DFT results

crystal; symmetry; system; functional; remark; isotropic ²⁹Si hyperfine coupling a [MHz]; axial ²⁹Si hyperfine coupling b (A∥ = a + 2b) [MHz]
diamond cubic Si; Fd-3m; Se on Si's site next to interstitial F, charge 0, spin 1/2, about Cs symmetry, nucleus: Si with 4 Si at 2.36 to 2.37 Å, 5.83 Å from the atom with the most spin, mean of 6 alike; PBEsol on HSE06 geometries; "probably depends on the cell's size; sensitive to the k-mesh; the isotropic part lacks core polarization"; -19.5; -0.21
4H-SiC; P63mc; Ga on Si's site next to interstitial C, 4H polytype, charge 0, spin 1/2, on the quasi-cubic site of Si, about Cs symmetry, nucleus: Si with 4 C at 1.79 to 1.86 Å, 1.79 Å from the atom with the most spin, mean of 2 alike; DD-PBE0 on HSE06 geometries; the isotropic part lacks core polarization; -83.7; -11.1